First-principles data

When structurally amorphous Ti72Si18O10 (prepared by the melt-quenching technique) is calculated with PBEsol (remark: a learned potential made the glass), the density is 4.62 g/cm³.